compound & space group & theory & result \\
\hline
thulium rhodium silicide (TmRh₆Si₄) & No. 187 & DFT (r2SCAN) & lowest E$_f$ (antisite pair) 3.37 eV \\
Al$_8$Mg$_{16}$CuAg$_7$Te$_{32}$ & I$\bar{4}$2m & HSEsol & heat of formation -0.73 eV per atom \\